Simulation summary

trigonal hafnium zirconium sulfide (HfZr₂S₆) in P-31m, No. 162; HSE06+D3; highest Gamma-point phonon wavenumber of the calculated cell: 334.6 cm⁻¹